Simulation summary

Mo3Rh4 [Immm] by r²SCAN => colour CIELAB (L*) 86, colour CIELAB (a*) 0.00, colour CIELAB (b*) 0.00, colour CIELAB (C*) 0.00
Y2Ir2Si2C [C2/m] by r²SCAN => colour CIELAB (L*) 69, colour CIELAB (a*) 1, colour CIELAB (b*) -2, colour CIELAB (C*) 3
Hg2UCl5 [I4/mmm] by r2SCAN+rVV10 => colour CIELAB (L*) 68, colour CIELAB (a*) -8, colour CIELAB (b*) 21, colour CIELAB (C*) 22
LaMgAg2 [Fm-3m] by r²SCAN => colour CIELAB (L*) 81, colour CIELAB (a*) 1, colour CIELAB (b*) 9, colour CIELAB (C*) 9
Hf4BN3 [Pm-3m] by r²SCAN => colour CIELAB (L*) 75, colour CIELAB (a*) 1, colour CIELAB (b*) 14, colour CIELAB (C*) 14
Ba4PdAg3 [Pmm2] by r²SCAN => colour CIELAB (L*) 74, colour CIELAB (a*) 0.00, colour CIELAB (b*) 6, colour CIELAB (C*) 6
YMo2Si2C [P4/mmm] by r²SCAN => colour CIELAB (L*) 78, colour CIELAB (a*) -2, colour CIELAB (b*) 10, colour CIELAB (C*) 10
Lu4NiGa12 [Im-3m] by r²SCAN => colour CIELAB (L*) 85, colour CIELAB (a*) -2, colour CIELAB (b*) 0.00, colour CIELAB (C*) 2